DFT results

Experimentally, Zn2SiO4 (willemite, R-3) has a band gap of 5.4 eV. DD-r2SCANH with spin-orbit coupling predicts that Zn2SiO4 in Pbca has a calculated bandgap of 6.32 eV.